First-principles data

compound & space group & system & functional & remark & result \\
\hline
Au2PbCO & Amm2 & - & PBE+D3(BJ) & doubtful & density of states within about 0.2 eV of the Fermi level 0.328 states/eV per atom \\
rhombohedral TaMn$_{3}$Li$_{2}$O$_{8}$ & No. 166 & - & PBE+U & - & volume 11 Å³/atom \\
NbTaS$_{2}$Se$_{2}$ & - & isolated sheet & AM05 & - & work function 4.9 eV \\
Br$_{5}$Cs$_{3}$Zn & I4/mcm & -1.5% equibiaxial strain in (001) & DFT (PBEsol) & - & mean electron mass 0.37 m_e \\